Simulation summary

At the HSE06@PBE level, ordered Zn0.5Cd0.5Ga0.5Al1.5O4 [R3m] shows a calculated E_gap of 4.56 eV.
According to PBE0@PBE, Al2O3 [R-3] (biaxially strained by -0.8% in the (0001) plane) has a calculated E_gap of 8.52 eV. Experiment gives unstrained Al2O3 (phase not stated) a band gap of 8.8 eV (direct).